Simulation summary

Within r2SCAN, the (10-11) surface of Mg2InN (P63/mmc) (ending in half a plane of N over In) is found to have a surface energy σ of 0.94 J/m2.
A (01-12)-oriented surface of L11 PtCu (PtCu termination above PtCu) was studied in r2SCAN, where its surface energy σ equals 1.71 J/m2.
A (001)-oriented surface of FeZn13 (C2/m) (half a plane of Zn termination above Zn and 2 Zn) was studied in r2SCAN, where its surface energy σ equals 1.13 J/m2.
Within r²SCAN+rVV10, a (100)-oriented surface of arsenic pentasulfide (Fdd2) (AsS termination above S) is found to have a surface energy σ of 0.32 J/m2.
A (001)-oriented surface of zirconium trisulfide (P21/m) (2 S termination above Zr) was studied in r²SCAN+rVV10, where its surface energy σ equals 0.17 J/m2.
Within r2SCAN, a (100)-oriented surface of AlTiN2 (P4/mmm) (half a plane of AlN termination above TiN) is found to have a surface energy σ of 1.96 J/m2.
Within r2SCAN, the (001) surface of Li4NpO5 (I4/m) (ending in Li4NpO5 over Li4NpO5) is found to have a surface energy σ of 0.65 J/m2.
Within r2SCAN, a (10-2)-oriented surface of SrBON (P21/c) (O termination above B) is found to have a surface energy σ of 0.79 J/m2.
Within r2SCAN, a (101)-oriented surface of Sr2PdO3 (Immm) (Sr termination above O) is found to have a surface energy σ of 1.08 J/m2.
Within r2SCAN, a (10-11)-oriented surface of EuGe2-type calcium disilicide (P-3m1) (Si termination above Ca) is found to have a surface energy σ of 0.80 J/m2.
A (100)-oriented surface of nickel pyrovanadate (P21/c) (O termination above O) was studied in r²SCAN+U, where its surface energy σ equals 0.85 J/m2.
A (0001)-oriented surface of BaAg2S2 (P-3m1) (Ag termination above S) was studied in r2SCAN, where its surface energy σ equals 0.39 J/m2.
A (211)-oriented surface of CsCl-type barium selenide (half a plane of BaSe termination above BaSe) was studied in r²SCAN+rVV10, where its surface energy σ equals 0.56 J/m2.
Within r2SCAN, the (110) surface of Ag5InF8 (C2/m) (ending in half a plane of Ag over Ag and F) is found to have a surface energy σ of 0.33 J/m2.
Within r²SCAN+rVV10, a (110)-oriented surface of C18H30CdN4O6S2 (P-1) (H (out of C3H) termination above H, H (out of CNH), C (out of CH), H, half a plane of H, H (out of CH), CN (out of CNH), CH, 2 H, OH3, 3 C (out of C3H) and C) is found to have a surface energy σ of 0.16 J/m2.
The (110) surface of TiFeSb (F-43m) (ending in TiFeSb over TiFeSb) was studied in r2SCAN, where its surface energy σ equals 1.52 J/m2.
Within r2SCAN, a (101)-oriented surface of HfV2Ga4 (I4/mmm) (2 Ga termination above V) is found to have a surface energy σ of 1.54 J/m2.
Within r2SCAN, a (110)-oriented surface of BiInO4 (P2/c) (2 O termination above BiIn) is found to have a surface energy σ of 1.33 J/m2.
A (10-11)-oriented surface of Ti3Al4C6 (R-3m) (C termination above Ti and Al) was studied in r2SCAN, where its surface energy σ equals 2.37 J/m2.
Within r²SCAN+rVV10, a (010)-oriented surface of PNF2 (Cmc21) (2 F termination above P) is found to have a surface energy σ of 0.13 J/m2.
Within r2SCAN, a (110)-oriented surface of LiWSbO6 (Pbcn) (LiO termination above O) is found to have a surface energy σ of 0.95 J/m2.
Within r2SCAN, a (211)-oriented surface of Y12Ni6Pb (Im-3) (Y termination above half a plane of Y and Ni) is found to have a surface energy σ of 1.16 J/m2.
Within r2SCAN, a (010)-oriented surface of SrIrIn2 (Cmcm) (Sr termination above 2 In) is found to have a surface energy σ of 0.73 J/m2.
A (100)-oriented surface of SrAu3Ge (P4/nmm) (half a plane of SrAuGe termination above 2 Au) was studied in r2SCAN, where its surface energy σ equals 0.71 J/m2.